Computed values

wurtzite aluminum nitride in P63mc, C-O pair (C_{N}–O_{N}), charge -1, spin 1/2, about Cs symmetry, nucleus: Al with 4 N at 1.87 to 1.90 Å, 3.13 Å from the atom with the most spin, mean of 2 alike by r²SCAN on HSE06 geometries (remark: this charge is never the stable one) => ²⁷Al quadrupolar coupling constant 1.87 MHz, atomic spin population (Voronoi partitioning) 0.010 electrons
alpha-alumina, F-Zr pair (F_{O}–Zr_{Al}), charge +1, spin 1/2, about C1 symmetry, nucleus: Al with 6 O at 1.84 to 2.00 Å, 3.56 Å from the atom with the most spin by PBEsol on HSE06 geometries => ²⁷Al quadrupolar coupling constant -4.97 MHz, atomic spin population (Voronoi partitioning) 0.005 electrons
monoclinic zirconia in P21/c, Al-C pair (Al_{Zr}–C_{O}), charge +2, spin 1/2, on the O site with 3 Zr at a mean 2.09 Å, about C1 symmetry, nucleus: Al with 4 O at 1.81 to 1.94 Å and 1 C at 1.94 Å, part of the defect, 1.94 Å from the atom with the most spin by r²SCAN on HSE06 geometries => ²⁷Al quadrupolar coupling constant -7.96 MHz, atomic spin population (Voronoi partitioning) 0.031 electrons
HZO in Pc, Al-Ti pair (Al_{Hf}–Ti_{Hf}), polar orthorhombic phase, Hf and Zr in alternate (001) planes, charge 0, spin 1/2, about C1 symmetry, nucleus: Al with 6 O at 1.87 to 2.02 Å, part of the defect, 1.87 Å from the atom with the most spin by DD-PBE0 on HSE06 geometries (remark: a lower, rearranged state exists) => ²⁷Al quadrupolar coupling constant -5.22 MHz, atomic spin population (Voronoi partitioning) -0.009 electrons